First-principles data

CsKPtCl3Br3(11-20) slab (R3m), 3.7 Å thick film | PBE | electron affinity 4.5 eV
MgZnGa4O8 (F-43m) | PBE+D3 (remark: doubtful: it includes the strain energy of another functional's geometry) | energy of mixing from ZnGa2O4 and MgGa2O4 in the Fd-3m structure -1.347 meV/atom